SnGe2SeTe2 (Imm2), +3.6% (001) biaxial strain / PBE / distance from germanium to the furthest atom in its first coordination sphere: 3.325 Å / out-of-plane strain normal to (001): -2.325 %
ordered Ge0.3Si0.7 (Cm), -2% (100) biaxial strain / PBE / distance from germanium to the furthest atom in its first coordination sphere: 2.436 Å / out-of-plane strain normal to (100): 1.047 %
SnSi7C5Ge3 (Pm), +0.75% (010) biaxial strain / PBEsol / distance from germanium to the furthest atom in its first coordination sphere: 2.629 Å / out-of-plane strain normal to (010): -0.328 %
ordered PbSi0.5Ge1.5 (Cm), uniaxially strained by +1.2% along [001] / PBEsol / distance from germanium to the furthest atom in its first coordination sphere: 2.731 Å / ⟨ε_⊥⟩: -0.393 %
ZrGe2SiO8 (Cmmm), +1.6% (001) biaxial strain / PBEsol / distance from germanium to the furthest atom in its first coordination sphere: 1.939 Å / out-of-plane strain normal to (001): -0.918 %
Ca6SiGeO2 (Imm2), uniaxially strained by +1.6% along [100] / PBE / distance from germanium to the furthest atom in its first coordination sphere: 3.624 Å / ⟨ε_⊥⟩: -0.268 %
Y2GeSiO7 (Cm), +0.75% (010) biaxial strain / PBE / distance from germanium to the furthest atom in its first coordination sphere: 1.772 Å / out-of-plane strain normal to (010): -0.808 %
SnGeSi2O8 (P1), +1.5% (001) biaxial strain / r²SCAN / distance from germanium to the furthest atom in its first coordination sphere: 1.754 Å / out-of-plane strain normal to (001): -0.615 %
monoclinic CoGe (C2/m), +2.4% (001) biaxial strain / PBEsol / distance from germanium to the furthest atom in its first coordination sphere: 2.559 Å / out-of-plane strain normal to (001): -1.431 %
Ge2SiC (Pmm2), uniaxially strained by +2% along [010] / PBE / distance from germanium to the furthest atom in its first coordination sphere: 2.518 Å / ⟨ε_⊥⟩: -0.482 %
Pt4Ni2Ge3 (Amm2), uniaxially strained by -0.5% along [001] / PBEsol / distance from germanium to the furthest atom in its first coordination sphere: 2.704 Å / ⟨ε_⊥⟩: 0.271 %
Si2GeO6 (C222), uniaxially strained by -0.8% along [100] / PBE / distance from germanium to the furthest atom in its first coordination sphere: 1.744 Å / ⟨ε_⊥⟩: 0.280 %
ordered Ge0.25Si0.75 (P2/m), +0.8% (001) biaxial strain / PBEsol / distance from germanium to the furthest atom in its first coordination sphere: 2.445 Å / out-of-plane strain normal to (001): -0.386 %
ordered Ge0.2Si0.8C (Cm), +3% (100) biaxial strain / r²SCAN / distance from germanium to the furthest atom in its first coordination sphere: 1.980 Å / out-of-plane strain normal to (100): -1.613 %
Pt2GeSi (Pmn21), -1% biaxial strain in the (010) plane / PBE / distance from germanium to the furthest atom in its first coordination sphere: 2.996 Å / out-of-plane strain normal to (010): 1.180 %
ordered NiSi0.5Ge0.5 (Pmc2_1), uniaxially strained by -1.5% along [010] / PBE / distance from germanium to the furthest atom in its first coordination sphere: 2.453 Å / ⟨ε_⊥⟩: 0.445 %
Pd2Ni2SiGe3 (Pm), +1.2% biaxial strain in the (001) plane / PBE / distance from germanium to the furthest atom in its first coordination sphere: 2.826 Å / out-of-plane strain normal to (001): -1.329 %
CuGe3Te4 (Cmmm), uniaxially strained by -0.8% along [001] / PBE / distance from germanium to the furthest atom in its first coordination sphere: 3.009 Å / ⟨ε_⊥⟩: 0.248 %
Ni4Si3Ge (Pm), -1.2% biaxial strain in the (010) plane / PBEsol / distance from germanium to the furthest atom in its first coordination sphere: 2.726 Å / out-of-plane strain normal to (010): 1.638 %
ordered Ge0.5Si2.5N4 (Pm), -1% (001) biaxial strain / PBEsol / distance from germanium to the furthest atom in its first coordination sphere: 1.828 Å / out-of-plane strain normal to (001): 0.747 %
PbGeO2 (Cm), at 1 gigapascals / rev-vdW-DF2 / distance from germanium to the furthest atom in its first coordination sphere: 1.978 Å / relative volume change: -3.714 %
Ge4S2SeTe (Cm), uniaxially strained by -1.5% along [001] / PBEsol / distance from germanium to the furthest atom in its first coordination sphere: 3.051 Å / ⟨ε_⊥⟩: 0.526 %
Pt2NiGe2 (Amm2), +1% uniaxial strain along [100] / PBE / distance from germanium to the furthest atom in its first coordination sphere: 2.730 Å / ⟨ε_⊥⟩: -0.511 %
ordered Sn0.75Ge0.25O2 (C2/m), +1% (001) biaxial strain / PBEsol / distance from germanium to the furthest atom in its first coordination sphere: 1.940 Å / out-of-plane strain normal to (001): -1.222 %